When P on S's site in free-standing monolayer WS2 (2H) under 2% biaxial compression is calculated with HSE (remark: depends on the cell's size; a lower bound, as the guest's own compounds aren't counted; not checked against measurements), the charge-neutral formation energy, W-rich limit, P from black phosphorus is 0.93 eV and the charge-neutral formation energy, S-rich limit, P from black phosphorus is 2.28 eV. We ran HSE on scandium ad-atom on a single freestanding sheet of 2H-phase MoTe2 (remark: the same atoms are lower as another defect; not checked against measurements) and found that its E_f^0 referenced to hcp scandium is 2.30 eV. When Nb-for-In substitution in a freestanding monolayer of InSe is calculated with HSE (remark: a lower bound, as the guest's own compounds aren't counted; not checked against measurements), the formation energy at q = 0 under indium-rich conditions with body-centered cubic niobium as the Nb source is 1.50 eV and the formation energy at q = 0 under selenium-rich conditions with body-centered cubic niobium as the Nb source is 0.21 eV. We ran HSE on an adatom of Ge on free-standing monolayer h-BN (remark: not checked against measurements) and found that its formation energy when neutral (from diamond-structure Ge) is 3.37 eV. When P on N's site in free-standing monolayer ZrNCl (β) is calculated with rev-vdW-DF2 (remark: not checked against measurements), the formation energy when neutral (from black P and N2 gas) is 4.07 eV. When free-standing ML GaTe containing one (OH)_Te center is calculated with r²SCAN+rVV10 (remark: not checked against measurements), the formation energy when neutral (from O2 gas, H2 gas and solid Te) is -0.95 eV. When Nb on W's site beside F on Se's site in free-standing monolayer 2H-WSe2 is calculated with r²SCAN+rVV10 (remark: not checked against measurements), the formation energy when neutral (from bcc Nb, F2 gas, bcc W and solid Se) is -3.11 eV. We ran rev-vdW-DF2 on an adatom of Sb on free-standing monolayer GaSe (remark: not checked against measurements) and found that its E_f(q = 0), referenced to bulk Sb is 2.66 eV. We ran r²SCAN+rVV10 on Au adatom on free-standing monolayer WSi2N4 (remark: not checked against measurements) and found that its neutral defect formation energy referenced to fcc Au is 3.22 eV. We ran HSE on As substituting for Se in free-standing monolayer 1T-HfSe2 (remark: depends on the cell's size; a lower bound, as the guest's own compounds aren't counted; not checked against measurements) and found that its Hf-rich formation energy for charge state q = 0, with arsenic supplied from solid As is 0.30 eV and its Se-rich formation energy for charge state q = 0, with arsenic supplied from solid As is 2.62 eV. When Si on S's site in free-standing monolayer GaS is calculated with r²SCAN+rVV10 (remark: not checked against measurements), the formation energy when neutral (from diamond-structure Si and α-S) is 3.59 eV. We ran r²SCAN+rVV10 on free-standing puckered GeSe ML with Si at one Ge site (remark: not checked against measurements) and found that its formation energy when neutral (from diamond-structure Si and diamond-structure Ge) is 0.49 eV. When a neighbouring pair of Cl_S substitutions in the same S sublayer of a free-standing 2H-MoS2 monolayer is calculated with r²SCAN+rVV10 (remark: a lower bound, as the guest's own compounds aren't counted; not checked against measurements), the ΔEf, neutral charge state, Mo-rich, Cl supplied by Cl2 gas is -1.11 eV and the ΔEf, neutral charge state, S-rich, Cl supplied by Cl2 gas is 1.66 eV. We ran HSE on an adatom of Al on the Se face of free-standing Janus 2H-MoSSe monolayer (remark: depends on the cell's size; not checked against measurements) and found that its neutral defect formation energy referenced to fcc Al is 2.45 eV. We ran rev-vdW-DF2 on Al on Sn's site in free-standing monolayer SnO (remark: a lower bound, as the guest's own compounds aren't counted; not checked against measurements) and found that its formation energy in charge state 0, Sn-rich conditions, with Al in equilibrium with fcc Al is -1.33 eV and its formation energy in charge state 0, O-rich conditions, with Al in equilibrium with fcc Al is -3.95 eV. When free-standing pentagonal PdS2 ML with Ag on one Pd site is calculated with rev-vdW-DF2 (remark: not checked against measurements), the formation energy when neutral (from fcc Ag and fcc Pd) is 1.31 eV.